Compound & Symmetry & System & Theory & Result \\
\hline
MgZnTe2 & Pmn21 & at 300 K & r2SCAN+rVV10 & median mean free path (MFP) of heat-conducting phonons 260 nm; v_median of heat-carrying phonons 2.0 km/s; τ_median of heat-conducting phonons 140 ps \\
TaNiTe₅ & Cmcm, no. 63 & p-type transport & HSE06 with spin–orbit coupling & thermopower S with 1e+18 carriers/cm³ at 600 K -2 μV K⁻¹; thermopower S with 1e+19 carriers/cm³ at 600 K -2 μV K⁻¹; thermopower S with 1e+20 carriers/cm³ at 600 K -2 μV K⁻¹; thermopower S with 1e+21 carriers/cm³ at 600 K -4 μV K⁻¹ \\
CaAg₂S₂ & P3̄m1, no. 164 & - & r2SCAN with spin–orbit coupling & intrinsic a-axis thermopower at 900 K -448 μV K⁻¹; intrinsic c-axis thermopower at 900 K -438 μV K⁻¹ \\
AgPt2Se3 & P-3m1 & at 600 K & r²SCAN & a-axis lattice thermal conductivity 1.3 W/(m·K); lattice thermal conductivity along [010] 1.3 W/(m·K); lattice thermal conductivity along the c axis 0.35 W/(m·K) \\
Ag₂InBS₄ & I4̄, no. 82 & - & r²SCAN & wavenumber ν̃ of the most intense IR line 595 cm⁻¹; integrated intensity of the strongest infrared absorption band 1298 km/mol; sum of infrared (IR) band intensities 2736 km/mol; highest LO frequency of the IR-active modes 621 cm⁻¹ \\
BaCaMgBi₂ & Cmc2₁, no. 36 & - & HSE06 with spin–orbit coupling & intrinsic conductivity per unit relaxation time (σ/τ) at T = 300 K 0.10 ×10¹⁸ per Ω m s; intrinsic conductivity per unit relaxation time (σ/τ) at T = 600 K 0.74 ×10¹⁸ per Ω m s; intrinsic conductivity per unit relaxation time (σ/τ) at T = 900 K 1.8 ×10¹⁸ per Ω m s \\
Ba₅Sb₂O₂ & P4/mmm, no. 123 & - & HSE06 with spin–orbit coupling & Seebeck coefficient S (undoped, DOS scattering, 600 K) -31 μV K⁻¹; Seebeck coefficient S (undoped, DOS scattering, 900 K) -82 μV K⁻¹ \\
Zn₂SnSiP₄ & I4̄, no. 82 & p-type transport & r2SCAN with spin–orbit coupling & maximum power factor divided by relaxation time at 300 K 19 ×10¹⁰ W/(m K² s); maximum power factor divided by relaxation time at 600 K 51 ×10¹⁰ W/(m K² s); maximum power factor divided by relaxation time at 900 K 86 ×10¹⁰ W/(m K² s) \\
Ba2GeO4 & P21/c & at 300 K & r²SCAN & lattice thermal conductivity along the a axis within a single 100 nm grain 0.80 W/(m·K); intragranular κ_lat along the b axis (grain size 100 nm) 1.1 W/(m·K); lattice thermal conductivity along the c axis within a single 100 nm grain 0.75 W/(m·K) \\
Cu₂Ga₂Te₃S & C2, no. 5 & - & HSE06 with spin–orbit coupling & Seebeck coefficient S (undoped, DOS scattering, 900 K) -675 μV K⁻¹ \\
Ba₂Mn(BO₃)₂ & C2/m, no. 12 & - & r2SCAN+U and HSE06 & high-frequency relative permittivity 3.30; ionic contribution to the dielectric constant 9.18; index of refraction 1.82; birefringence 0.108; normal-incidence reflectivity from ε∞ 0.084; electronic contribution to the polarizability 14.8 Å³ per formula unit \\
RbGa₃(SeO₃)₂F₆ & P6₃mc, no. 186 & at 300 kelvin & r²SCAN & lattice thermal conductivity along the a axis within a single 100 nm grain 1.6 W/(m·K); intragranular κ_lat along the b axis (grain size 100 nm) 1.6 W/(m·K); lattice thermal conductivity along the c axis within a single 100 nm grain 0.60 W/(m·K) \\